{"compound": "EuGd4N5", "space_group": "I4/mmm", "method": "r²SCAN", "formation enthalpy [eV/atom]": -1.64}
{"compound": "BaSr4Pt", "space_group": "C2/c", "method": "r²SCAN", "formation enthalpy [eV/atom]": -0.38}
{"compound": "Li12PuN6", "space_group": "R-3", "method": "r²SCAN", "formation enthalpy [eV/atom]": -0.64}
{"compound": "SrRh6SiAs3", "space_group": "P-6m2", "method": "r²SCAN", "formation enthalpy [eV/atom]": -0.79}
{"compound": "Mg8Pt2Ga", "space_group": "C2/m", "method": "r²SCAN", "formation enthalpy [eV/atom]": -0.47}
{"compound": "HfZr6Nb", "space_group": "Amm2", "method": "r²SCAN", "formation enthalpy [eV/atom]": 0.08}
{"compound": "Rb3MgCd2Br9", "space_group": "P-3m1", "method": "r2SCAN+rVV10", "formation enthalpy [eV/atom]": -1.55}
{"compound": "HfMnGe", "space_group": "P4/nmm", "method": "r²SCAN", "formation enthalpy [eV/atom]": -0.58}
{"compound": "MoRh6Pt", "space_group": "P4/mmm", "method": "r²SCAN", "formation enthalpy [eV/atom]": -0.15}
{"compound": "K2Dy4Cu4S9", "space_group": "C2/m", "method": "r²SCAN", "formation enthalpy [eV/atom]": -1.66}
{"compound": "Mn6Cr9O20", "space_group": "Cm", "method": "r2SCAN+U", "formation enthalpy [eV/atom]": -2.31}
{"compound": "Rb2LiGdCl6", "space_group": "Fm-3m", "method": "r2SCAN+rVV10", "formation enthalpy [eV/atom]": -2.46}
{"compound": "Pd9InGa2", "space_group": "P4/mmm", "method": "r²SCAN", "formation enthalpy [eV/atom]": -0.45}
{"compound": "FeCu2Zn8", "space_group": "C2/m", "method": "r²SCAN", "formation enthalpy [eV/atom]": -0.04}
{"compound": "Cs2RuO3", "space_group": "P-62c", "method": "r2SCAN+rVV10", "formation enthalpy [eV/atom]": -1.43}
{"compound": "FeRuIrSi", "space_group": "F-43m", "method": "r²SCAN", "formation enthalpy [eV/atom]": -0.45}
{"compound": "Y2Pt4AuGa3", "space_group": "P-4m2", "method": "r²SCAN", "formation enthalpy [eV/atom]": -0.96}
{"compound": "La5Rh3In2", "space_group": "I2_13", "method": "r²SCAN", "formation enthalpy [eV/atom]": -0.74}
{"compound": "Ca5YAu6", "space_group": "Immm", "method": "r²SCAN", "formation enthalpy [eV/atom]": -0.84}
{"compound": "Cr4V2O9", "space_group": "P-3c1", "method": "r2SCAN+U", "formation enthalpy [eV/atom]": -2.41}
{"compound": "HfZr2Pd2", "space_group": "P4/mbm", "method": "r²SCAN", "formation enthalpy [eV/atom]": -0.51}
{"compound": "BaRhPdSn2", "space_group": "P4/nmm", "method": "r²SCAN", "formation enthalpy [eV/atom]": -0.70}
{"compound": "CaMgBi2", "space_group": "I4/mmm", "method": "r2SCAN+rVV10", "formation enthalpy [eV/atom]": -0.64}
{"compound": "K2IrS2", "space_group": "Immm", "method": "r²SCAN", "formation enthalpy [eV/atom]": -0.91}
{"compound": "Ca4CePa3N8", "space_group": "R-3m", "method": "r²SCAN", "formation enthalpy [eV/atom]": -1.65}
{"compound": "HfZrRh", "space_group": "Cmcm", "method": "r²SCAN", "formation enthalpy [eV/atom]": -0.62}
{"compound": "Sr3NiInO6", "space_group": "C2/c", "method": "r2SCAN+U", "formation enthalpy [eV/atom]": -2.41}
{"compound": "PdCm4O7", "space_group": "P-1", "method": "r²SCAN", "formation enthalpy [eV/atom]": -3.03}
{"compound": "YIn2Ga", "space_group": "P4/mmm", "method": "r²SCAN", "formation enthalpy [eV/atom]": -0.51}
{"compound": "La12Ni6In", "space_group": "Im-3", "method": "r²SCAN", "formation enthalpy [eV/atom]": -0.29}
{"compound": "Fr3Cu2Br7", "space_group": "I4/mmm", "method": "r2SCAN+rVV10", "formation enthalpy [eV/atom]": -1.21}
{"compound": "AuSn", "space_group": "I4/mmm", "method": "r²SCAN", "formation enthalpy [eV/atom]": -0.04, "lab value": "AuSn (hexagonal, P63/mmc): formation enthalpy = -30.5 kJ/mol (298 K)"}